Co3Fe2Ni (Pmm2) / MEAM (force field) / atomic volume 11.3 Å3/atom